DFT results

PBEsol on HSE06 geometries run on diamond cubic Si, pair made of substitutional carbon and the chromium interstitial, charge 0, spin 2, about Cs symmetry, nucleus: Si with 1 C at 1.94 Å, 3 Si at 2.33 to 2.48 Å and 1 Cr at 2.56 Å, 2.56 Å from the atom with the most spin, mean of 2 alike finished: net spin within the atom's Voronoi cell = 0.052 electrons